## Ir2MnGa (space group No. 123)
DFT-PBEsol results
magnetic moment per atom: 1.0 Bohr magnetons per atom

## Li2NaTaS4 (space group No. 111), +4.5% biaxial strain in (001), no Poisson relaxation
MACE-MPA-0 (machine-learned potential) results
E_strain: 14.68 meV/atom
average in-plane stress (tensile positive): 1.567 GPa

## RbHPo (space group No. 38)
DFT (r2SCAN) results
length of lattice vector a: 6.501 Å
b-axis length: 6.110 Å
c: 10.29 Å
crystal density: 4.799 g/cm^3
nearest-neighbor distance averaged over all atoms: 2.393 Å
mean separation ⟨d⟩ between rubidium and its 4 closest neighbors: 3.262 Å

## BeZnSe2 (space group No. 156)
OFR2 results
cell volume per atom: 20 Å^3/atom

## TaVCSi (space group No. 164)
PET-OMAD-S (machine-learned potential) results
bulk modulus B_0: 207 GPa

## Na2AcBiSe4 (space group No. 10)
B3PW91 results
cell volume per atom: 29 Å^3/atom

## TiPdNiGa (space group No. 216)
OFR2 results
E_f: -0.6 eV/atom

## Cs2Cu2Cl2IBr (space group No. 38), +4.5% strain applied along the [001] axis
DD-RSH-CAM results
calculated E_g^dir: 5.173 eV